Simulation summary

r2SCAN+rVV10 predicts that an ordered Na0.5Li0.5SbSe2(100) slab (space group Imma) has a surface energy per unit area of 0.40 J m⁻². DFT (PBEsol) predicts that the (30-31) surface of CaRh2Zn3 (space group P6/mmm) has a surface energy per unit area of 1.40 J m⁻². DFT (r2SCAN) predicts that the (210) surface of AgAlO2 (space group Pna21) has a surface energy per unit area of 1.30 J m⁻². DFT (r2SCAN) gives an In2AgTh5(101) slab (space group I4/mcm) a surface energy per unit area of 1.01 J m⁻². r2SCAN+rVV10 gives a GaMg2NaTe4(010) slab (space group Pc) a surface energy per unit area of 0.30 J m⁻². r2SCAN+rVV10 gives a BiBaRbTeO6(110) slab (space group F-43m) a surface energy per unit area of 0.99 J m⁻². DFT (r2SCAN) predicts that an Ir5Si4(210) slab (space group P2/m) has a surface energy per unit area of 1.79 J m⁻². DFT (r2SCAN) predicts that a B2 cobalt aluminide(211) slab has a surface energy per unit area of 2.72 J m⁻².